Computed values

Task: estimate the r2SCAN+rVV10 result for rhombohedral Zr4O(01-15) surface in R-3, No. 148.
Answer: work function φ 3.4 eV

Q: What does DFT-r2SCAN give for the (12-1) surface of Fe7Co4Ga in P-1?
A: The work function φ is 4.8 eV.

Task: estimate the DFT-r2SCAN result for the (111) surface of HfPd3 in Pm-3m.
Answer: work function φ 4.8 eV

Task: estimate the DFT-PBEsol result for tetragonal Zr3P(111) surface in P4_2/n, No. 86.
Answer: work function φ 3.7 eV

Task: estimate the DFT-r2SCAN result for tetragonal La2MgSi2(110) surface in P4/mbm, No. 127.
Answer: work function φ 3.1 eV

Q: What does DFT-PBEsol give for trigonal Ti9C2N4(10-12) surface in P-3c1, No. 165?
A: The work function φ is 3.2 eV.

Task: estimate the DFT-r2SCAN result for rhombohedral Nb6Pd7(10-14) surface in R-3m, No. 166.
Answer: work function φ 4.1 eV

Q: What does DFT-r2SCAN give for orthorhombic TiVIr2(010) surface in Cmcm, No. 63?
A: The work function φ is 4.4 eV.

Task: estimate the DFT-r2SCAN result for tetragonal SrRhPtSn2(111) surface in P4/nmm, No. 129.
Answer: work function φ 3.9 eV

Q: What does r2SCAN+rVV10 give for tetragonal Y4Ga2O(101) surface in I4/mmm, No. 139?
A: The work function φ is 2.7 eV.

Q: What does DFT-r2SCAN give for cubic ScRh3B(210) surface in Pm-3m, No. 221?
A: The work function φ is 4.1 eV.

Q: What does DFT-r2SCAN give for tetragonal Pd5HgSb(101) surface in P4/mmm, No. 123?
A: The work function φ is 4.6 eV.

Q: What does r2SCAN+rVV10 give for shandite Rh3Sn2S2(0001) surface in R-3m, No. 166?
A: The work function φ is 4.8 eV.

Task: estimate the DFT-r2SCAN result for tetragonal BaAuSn3(100) surface in I4mm, No. 107.
Answer: work function φ 3.7 eV

Q: What does DFT-r2SCAN give for cubic Zr6ZnGa(321) surface in Pm-3, No. 200?
A: The work function φ is 3.5 eV.

Task: estimate the DFT-r2SCAN result for alpha-zirconium(10-12) surface in P6_3/mmc, No. 194.
Answer: work function φ 3.4 eV
Measurements on Zr (P63/mmc) find a work function of 4.12 eV (thermionic emission).

Task: estimate the DFT-r2SCAN result for orthorhombic Zr3CuS(110) surface in Cmcm, No. 63.
Answer: work function φ 3.3 eV

Task: estimate the RPBE result for the (116) surface of TiRu4Al3 in I4/mmm.
Answer: work function φ 4.3 eV

Task: estimate the DFT-r2SCAN result for trigonal Zr6N(11-21) surface in P-31m, No. 162.
Answer: work function φ 3.8 eV

Task: estimate the DFT-r2SCAN result for orthorhombic Y2Ir2Ge(112) surface in Immm, No. 71.
Answer: work function φ 3.6 eV

Task: estimate the DFT-r2SCAN result for tetragonal Co14Pd(001) surface in P4_2/mnm, No. 136.
Answer: work function φ 4.5 eV

Task: estimate the DFT-PBEsol result for the (010) surface of ScZr2Bi in Cmcm.
Answer: work function φ 3.1 eV

Q: What does DFT-r2SCAN give for tetragonal Sr2Pd2Pt2P3(114) surface in I-4m2, No. 119?
A: The work function φ is 3.8 eV.

Q: What does DFT-r2SCAN give for the (11-24) surface of HoZnIn in P63/mmc?
A: The work function φ is 3.8 eV.

Q: What does DFT-r2SCAN give for rhombohedral Fe2Co2Al(11-20) surface in R-3m, No. 166?
A: The work function φ is 4.8 eV.

Q: What does DFT-r2SCAN give for a (11-20)-oriented surface of rhombohedral LaMo6S8 (lanthanum molybdenum sulfide) in R-3, No. 148?
A: The work function φ is 5.2 eV.

Q: What does DFT-r2SCAN give for orthorhombic CeRu2B2(110) surface in Fddd, No. 70?
A: The work function φ is 4.3 eV.

Task: estimate the DFT-r2SCAN result for orthorhombic Y2Cu3Ga5(021) surface in Ibam, No. 72.
Answer: work function φ 4.2 eV

Q: What does DFT-r2SCAN give for tetragonal Rh4Pt5(301) surface in I4/mmm, No. 139?
A: The work function φ is 5.4 eV.

Q: What does r2SCAN+rVV10 give for the (201) surface of Zr4GaP in P4/mcc?
A: The work function φ is 3.6 eV.

Task: estimate the DFT-r2SCAN result for tetragonal ZrFe2Si2(103) surface in I4/mmm, No. 139.
Answer: work function φ 4.3 eV

Task: estimate the DFT-r2SCAN result for the (116) surface of Pd4Au3Al in I4/mmm.
Answer: work function φ 5.0 eV